Simulation summary

With HSE06, we obtain for AgMg5O6 (C2/m) a largest absolute integrated magnetization in any Ag atomic sphere of 0.48 μ_B and a largest absolute integrated magnetization in any O atomic sphere of 0.12 μ_B.
With r²SCAN, we obtain for Hf2Pd3CuAl2 (P3m1) a minimum palladium–aluminum bond distance d_min of 2.54 Å, a minimum copper–aluminum bond distance d_min of 2.55 Å, a minimum hafnium–palladium bond distance d_min of 2.75 Å and a minimum hafnium–copper bond distance d_min of 2.79 Å.
Calculations on Ca2Pd3Pt (R-3m) with r²SCAN yield a mean Ca Bader volume of 13.4 Å^3, a mean Pd Bader volume of 20.6 Å^3 and a mean Pt Bader volume of 23.8 Å^3.
With r2SCAN+U, we obtain for Ra2Cu3O4Cl2 (I4/mmm) a V/N of 21 Å³ per atom.
Calculations on BiCuF5 (C2/c) with r2SCAN+U yield a maximum integrated spin magnetization within an atomic sphere of 0.80 μ_B, an average spin splitting within 1 eV below the valence band maximum of 0.084 eV, a mean spin splitting ⟨ΔE_s⟩ of the empty bands (lowest 1 eV) of 0.036 eV and an energy of the most stable non-altermagnetic spin configuration with respect to the most stable altermagnetic one of -0.1 meV per magnetic atom.
Calculations on Rb2KCdF5 (Immm) with r²SCAN yield an a-axis hole mass m_h,a of 0.66 m_e and a hole effective mass along the b axis of 17 m_e.
With HSE06, we obtain for AgBi6O4(AsO4)4 (P-1) a calculated E_gap of 1.9 eV.
Calculations on Sr3BiTe4 (I4/mmm) with r2SCAN+rVV10 yield a V/N of 36 Å³ per atom.